Simulation summary

When Pd$_2$InGa$_5$ [Immm] is calculated with r2SCAN, the per-atom electron population of the occupied Ga(4s) states is 1.1, the occupied Ga 4s band centre relative to E$_F$ is -6.35 eV, the per-atom electron population of the occupied Ga(4p) states is 2.0 and the occupied Ga 4p band centre relative to E$_F$ is -4.15 eV.